- tetragonal copper(I) iodide, temperature: 300, bands: hse06, doping: 19: r²SCAN's bands fitted to HSE06's (with spin-orbit coupling) band gap E<sub>g</sub> used in the calculation (HSE06 including spin–orbit interaction, overlap counted as negative) 2.58 eV